DFT results

TiCo3Al2 (space group Cmmm), (010) surface, 12.2 Å film by PBEsol+DMFT → maximum PM-phase persistent d-shell moment 0.232 Bohr magnetons, instantaneous d-shell moment (maximum over sites) 1.603 Bohr magnetons, quasiparticle mass enhancement factor m*/mb 1.425
CoPtPdCu (space group P4mm), nickel substitutional on cobalt, 1 in every 8 substituted by PBEsol+DMFT → maximum PM-phase persistent d-shell moment 1.783 Bohr magnetons, instantaneous d-shell moment (maximum over sites) 1.968 Bohr magnetons
FeCo3Ni2 (space group P3m1) by PBEsol+DMFT → maximum PM-phase persistent d-shell moment 1.282 Bohr magnetons, instantaneous d-shell moment (maximum over sites) 2.182 Bohr magnetons, quasiparticle mass enhancement factor m*/mb 2.184
ordered Hf3.5Ti0.5C3N (space group Cm), phosphorus substitutional on nitrogen (site 2 of 2), 1 in every 4 substituted by PBEsol+DMFT → maximum PM-phase persistent d-shell moment 0.036 Bohr magnetons, instantaneous d-shell moment (maximum over sites) 1.491 Bohr magnetons
Mn5Al (space group Cmmm), (100) slab, 3.9 Å thick film by PBEsol+DMFT → maximum PM-phase persistent d-shell moment 2.391 Bohr magnetons, instantaneous d-shell moment (maximum over sites) 2.957 Bohr magnetons
AgMnTiS4 (space group Imma) by PBEsol+DMFT → maximum PM-phase persistent d-shell moment 3.397 Bohr magnetons, instantaneous d-shell moment (maximum over sites) 3.602 Bohr magnetons
CaSnO3 (space group R-3), Ti substituting for Ca, 1 in 8 by PBEsol+DMFT → maximum PM-phase persistent d-shell moment 1.943 Bohr magnetons, instantaneous d-shell moment (maximum over sites) 2.064 Bohr magnetons
Mn4Pd5Ag (space group P4/mmm) by PBEsol+DMFT (remark: not the ground state) → maximum PM-phase persistent d-shell moment 4.018 Bohr magnetons, instantaneous d-shell moment (maximum over sites) 4.095 Bohr magnetons
CaYNi2As2 (space group P63/mmc) by PBEsol+DMFT → maximum PM-phase persistent d-shell moment 0.051 Bohr magnetons, instantaneous d-shell moment (maximum over sites) 0.955 Bohr magnetons
Ta4Co7Ag (space group R-3m) by PBEsol+DMFT → maximum PM-phase persistent d-shell moment 0.312 Bohr magnetons, instantaneous d-shell moment (maximum over sites) 1.508 Bohr magnetons
Mg11CrSi12O36 (space group Imm2) by PBEsol+DMFT → maximum PM-phase persistent d-shell moment 3.878 Bohr magnetons, instantaneous d-shell moment (maximum over sites) 3.922 Bohr magnetons
BaSrTiSe4 (space group P21/m) by PBEsol+DMFT → maximum PM-phase persistent d-shell moment 0.034 Bohr magnetons, instantaneous d-shell moment (maximum over sites) 1.463 Bohr magnetons